Computed values

## 2H-MoTe$_2$ (P6$_3$/mmc, hexagonal), biaxially strained by +1.5% in the (0001) plane, cell otherwise fixed
DFT (LDA) results
hole mass (harmonic mean over directions): 1.350 m_e